First-principles data

Compound	Space group	Case	Theory	Remark	Initial-state O 1s ΔBE referenced to the defect-free host (1 atom, distance to defect center 2.0 Å, algebraic minimum over 2 nonequivalent sites at that distance) [eV]	O 1s BE shift vs. defect-free bulk in the initial-state approximation (single atom 2.0 Å from the defect centre, higher-valued of 2 environments at this distance) [eV]	Defect-induced change in the 1s binding energy of one oxygen atom 2.1 Å from the center of the defect (initial-state model, relative to the perfect crystal) [eV]	Initial-state O 1s ΔBE referenced to the defect-free host (1 atom, distance to defect center 2.7 Å, algebraic minimum over 2 nonequivalent sites at that distance) [eV]	O 1s BE shift vs. defect-free bulk in the initial-state approximation (single atom 2.7 Å from the defect centre, higher-valued of 2 environments at this distance) [eV]	Defect-induced change in the 1s binding energy of one oxygen atom 2.9 Å from the center of the defect (initial-state model, relative to the perfect crystal) [eV]
HfZrO4	Pc	Ta on Hf's site next to a vacancy of O, polar orthorhombic phase, Hf and Zr in alternate (001) planes, charge +1, on the O site with 2 Hf at 2.13 to 2.25 Å and 2 Zr at 2.13 to 2.26 Å	r2SCAN	such values missed their lab check	0.40	0.56	0.49	0.33	0.61	0.23